DFT results

Calculations on GaAlLi₂Se₄ (space group #7) with PBEsol yield an effective mass of electrons of 0.27 m0.
Calculations on Ga₅AlTe₆ (space group #8) with r²SCAN+rVV10 (remark: doubtful) yield an effective mass of electrons of 0.25 m0.
With r2SCAN, we obtain for BiLaK₂Se₄ (space group #10) (remark: doubtful) an effective mass of electrons of 0.37 m0.
With PBEsol, we obtain for BaMgLaBiO5 (space group Imm2) an effective mass of electrons of 1.06 m0.
Calculations on a sheet of Bi2Te3 (space group R3m) (3 layers) with r²SCAN+D3(BJ) yield an effective mass of electrons of 0.10 m0.
With r2SCAN, we obtain for BeAg2SnTeS3 (space group P1) an effective mass of electrons of 0.18 m0.
Calculations on Se₃S₅ (space group #1) with PBEsol+D3(BJ) (remark: doubtful) yield an effective mass of electrons of 0.18 m0.
Calculations on BaCs₂I₄ (space group #12) with r2SCAN yield an effective mass of electrons of 0.65 m0.
With r²SCAN+D3(BJ), we obtain for SnAl₂Br₆ (space group #146) an effective mass of electrons of 1.75 m0.
With r2SCAN, we obtain for AgCu₂LiCl₄ (space group #82) an effective mass of electrons of 0.36 m0.
With r2SCAN, we obtain for SiGe₃C₄ (space group #8) an effective mass of electrons of 0.57 m0.
With HSE06, we obtain for Al₃PAs₂ (space group #186) an effective mass of electrons of 0.35 m0.
Calculations on AlGaIn₂PAs₃ (space group #42) with PBEsol yield an effective mass of electrons of 0.04 m0.
With r2SCAN, we obtain for HgCd₃SeS₃ (space group #38) an effective mass of electrons of 0.09 m0.
Calculations on BeMg₃Ge₄P₈ (space group #5) with mBJ yield an effective mass of electrons of 0.34 m0.
Calculations on Ga₂AlLi₃O₆ (space group #12) with PBEsol yield an effective mass of electrons of 0.45 m0.